Within PBEsol with the coupling to phonons, Lu3ScPb2Te2 (P3m1) is found to have an electronic heat capacity coefficient γ_el of 5.60 mJ/(mol K²). Within PBEsol with the coupling to phonons, Li2AuSn (F-43m) is found to have an electronic heat capacity coefficient γ_el of 3.30 mJ/(mol K²). Li2MoAgB4 (P-6m2) was studied in PBEsol with the coupling to phonons, where its electronic heat capacity coefficient γ_el equals 6.67 mJ/(mol K²). HfTaMo (I4mm) was studied in PBEsol with the coupling to phonons, where its electronic heat capacity coefficient γ_el equals 16.01 mJ/(mol K²). Within PBEsol with the coupling to phonons, RhCuH (P4/mmm) is found to have an electronic heat capacity coefficient γ_el of 7.74 mJ/(mol K²). SrZn2 (Imma) was studied in PBEsol with the coupling to phonons, where its electronic heat capacity coefficient γ_el equals 5.69 mJ/(mol K²). YMgTl2 (Fm-3m) was studied in PBEsol with the coupling to phonons, where its electronic heat capacity coefficient γ_el equals 7.92 mJ/(mol K²). Within PBEsol with the coupling to phonons, NaSn2 (P6/mmm) is found to have an electronic heat capacity coefficient γ_el of 4.42 mJ/(mol K²).